First-principles data

Within DFT-LDA, trigonal Pb₃Sn₂GeP₆ [P31m] (remark: doubtful: the cell and its end members may not have kept one structure) is found to have an E_mix (ref. PbSnP₂ and PbGeP₂, both P3m1) of -4.394 meV/atom.